Computed values

Compound & Case & Theory & Remark & Average displacement of the anions with respect to the cations [Å] & Effective charge per anion over the polarization reversal path [e] \\
\hline
Hf0.5Zr0.5O2:La (Pca2₁, 6.25% cation-site substitution, 1.56% of O sites vacant for charge balance) & Hf15Zr15La2O63 SQS (one configuration), (001) film strained biaxially by +1%, collective polarization reversal, o-t-o path & r2SCAN+rVV10 & the tetragonal structure is no minimum here, so the path may pass by others & 0.499 & -1.92 \\